First-principles data

Calculations on CaHfO3 (calcium hafnate) (space group R-3) (partner: Ru(0001)) with r²SCAN with HSE06's edges yield a Schottky barrier for electrons against Ru(0001) by r2SCAN with HSE06's edges of 2.57 eV and a Schottky barrier for holes against Ru(0001) by r2SCAN with HSE06's edges of 4.11 eV.